DFT results

1. cubic Ba2HfTiO6 (Fm-3m), temperature: 300: PET-OMAD, anharmonic (SCPH), static frequency at 300 K, on a structure that the potential relaxed and DFT didn't lowest static optical phonon frequency at Γ (SCPH, ML potential, 300 K) 118 cm^-1
2. cubic Ca3SbN (Pm-3m), temperature: 300: PET-OMAD, anharmonic (SCPH), static frequency at 300 K, on a structure that the potential relaxed and DFT didn't lowest static optical phonon frequency at Γ (SCPH, ML potential, 300 K) 115 cm^-1
3. Rh3SbTe (Cmcm), temperature: 300: PET-OMat, anharmonic (SCPH), static frequency at 300 K, on a structure that the potential relaxed and DFT didn't lowest static optical phonon frequency at Γ (SCPH, ML potential, 300 K) 77 cm^-1
4. Hf15Ti16CoAl16 (P-3m1), temperature: 300: PET-OMat, anharmonic (SCPH), static frequency at 300 K, on a structure that the potential relaxed and DFT didn't lowest static optical phonon frequency at Γ (SCPH, ML potential, 300 K) 32 cm^-1